DFT results

Compound & Case & Theory & Remark & Equilibrium length of the product's newly created Ga-O bond [angstrom] \\
\hline
amorphous InGaZnO4 with 6.9 × 10¹⁴ OH groups/cm² & reaction OH* + HCOOH → O2CH* + H2O (surface group's replacement), simulation cell of area 1.16 nm² & r2SCAN+rVV10 & one patch of a glass that a learned potential made & 1.87 \\